compound	symmetry	method	result
rhombohedral RbNaPb₂O₃	R32	DFT-r2SCAN	calculated density 6.27 g/cm^3; ΔE vs. competing phases 12 meV/atom; cohesive energy per atom 3.66 eV per atom
tetragonal SrBrCl	P4/nmm	DFT-PBEsol	calculated density 4.09 g/cm^3